* MnSn2O6 in P42/mnm: DFT (r2SCAN) formation energy -1.87 eV atom⁻¹
* Ni2Rh in I4/mmm, double counting: fixed, kelvin: 600: r²SCAN+DMFT at 600 K with a fixed double counting smaller of the magnetic-ion shares of the valence and conduction band edge states in DMFT, taken as 0 when no gap exists or a wide band sets it 0.00 %
* orthorhombic CuK₂P in Cmcm: r²SCANh formation energy -0.46 eV atom⁻¹
* (011̄4)-oriented trigonal AlRbP surface in P3̄m1: DFT (r2SCAN) vacuum work function 2.16 eV
* rocksalt ZrN in Fm3̄m: DFT-PBEsol ρ_calc 7.41 g/cm^3, energy above the convex hull of competing phases -97 meV/atom, DOS at the Fermi level 0.33 per eV per atom [experiment: density 7.349 g/cm³ (NaCl type, X-ray density)]
* tetragonal BeNa₃H₅ in I4/mcm: r²SCAN+rVV10 net magnetization 0.00 Bohr magnetons per atom
* ErPSe4 in P-1: DFT (r2SCAN) V/N 28.2 Å3/atom
* rhombohedral CoZnF₆ in R3̄: r²SCAN+U V/N 11.2 Å3/atom